Calculated properties

- Ir6MnV (space group P4/mmm): r2SCAN states at Fermi level with spin-orbit coupling 0.76 per eV per atom, cohesive energy with spin-orbit coupling 6.17 eV/atom
- Pt2Ca3Ge3 (space group Cmcm): r2SCAN states at Fermi level with spin-orbit coupling 0.46 per eV per atom
- Sn6Cu3La2 (space group Cmcm): r2SCAN states at Fermi level with spin-orbit coupling 0.30 per eV per atom
- In2PtPd9 (space group P4/mmm): r2SCAN states at Fermi level with spin-orbit coupling 0.94 per eV per atom
- CoLaSb (space group Cmcm): r2SCAN states at Fermi level with spin-orbit coupling 0.71 per eV per atom
- Ir4Lu5Ge10 (space group P4/mbm): r2SCAN states at Fermi level with spin-orbit coupling 0.35 per eV per atom
- VCrFrF6 (space group Imma): r²SCAN+U states at Fermi level with spin-orbit coupling 0.16 per eV per atom
- Ru2WV (space group P4/mmm): r2SCAN states at Fermi level with spin-orbit coupling 0.58 per eV per atom, cohesive energy with spin-orbit coupling 6.22 eV/atom